{"formula": "TiAlN2", "sg": "I4_1/amd", "case": "Mg substitutional on Ti, alloy with an ordered atomic arrangement", "xc": "r2SCAN meta-GGA", "QTAIM atomic charge q(Mg) [e]": 1.72, "μ(Mg) [Bohr magnetons]": 0, "V_rel [Å³]": 0.4, "minimum Mg-N distance [Å]": 2.10}
{"formula": "substitutional magnesium on an tantalum site in a-Ir45Ta55", "case": "site average", "xc": "r2SCAN meta-GGA", "remark": "a learned potential made the glass", "Bader effective charge of Mg, positive for electron loss [e]": 1.58, "volume enclosed by the zero-flux surfaces around Mg [Å³]": 4.8, "Mg magmom [Bohr magnetons]": 0, "minimum interatomic distance to Mg [Å]": 2.59}
{"formula": "IrSi", "sg": "Pnma", "case": "Mg diffusion by exchange with a vacancy, Si-substitutional, in a pair with V_Si, axes chosen so that c > a > b", "xc": "r2SCAN meta-GGA", "QTAIM (Bader) net atomic charge of Mg at the saddle point [e]": 1.60, "magnetic moment of Mg at the transition state [Bohr magnetons]": 0, "V_rel (saddle point) [Å³]": 3.1, "shortest Mg–Si separation in the transition-state geometry [Å]": 2.47, "shortest Mg–Ir separation in the transition-state geometry [Å]": 2.50}
{"formula": "amorphous Al2O3 with 7.2 OH per nm²", "case": "Mg atom (bonded to 2 C, and to 4 O of the surface) of adsorbed MgCp2 (with a ligand detached from its metal), coverage 0.90 per nm²", "xc": "r2SCAN on r2SCAN+rVV10 geometries", "remark": "one small patch, and a learned potential made the glass; the surface is metastable, as it has a lower form; partly dissociated, with a bond stretched by over 18%; a bond of the surface opens", "ground-state Bader charge of Mg [e]": 1.69, "Bader charge on Mg in the core-hole state, including the charge of the hole [e]": 2.14, "Bader electrons gained by the adsorbate upon core-hole creation (overestimates the charge transfer)": 0.20}
{"formula": "substitutional magnesium on an zirconium site in a-ZrB2", "case": "site average", "xc": "r2SCAN meta-GGA", "remark": "a learned potential made the glass", "Bader effective charge of Mg, positive for electron loss [e]": 1.63, "volume enclosed by the zero-flux surfaces around Mg [Å³]": 5.5, "Mg magmom [Bohr magnetons]": 0, "minimum interatomic distance to Mg [Å]": 2.41}
{"formula": "WN", "sg": "Pm-3m", "case": "Mg migration by the interstitial mechanism", "xc": "r2SCAN meta-GGA", "remark": "a structure wasn't relaxed in its final electronic state", "QTAIM (Bader) net atomic charge of Mg at the saddle point [e]": 1.71, "magnetic moment of Mg at the transition state [Bohr magnetons]": 0, "V_rel (saddle point) [Å³]": 17.3, "shortest Mg–N separation in the transition-state geometry [Å]": 1.92}
{"formula": "Ru", "sg": "P6_3/mmc", "case": "Mg substitutional, periodic simulation cell of 96 sites", "xc": "r2SCAN meta-GGA", "QTAIM atomic charge q(Mg) [e]": 1.54, "minimum Mg-Ru distance [Å]": 2.69, "distance of the magnesium atom from its nominal lattice position [Å]": 0.00, "Mg coordination number (CN)": 12, "V_rel [Å³]": 2.3, "minimum principal value of the elastic dipole tensor P_ij [eV]": 3.5}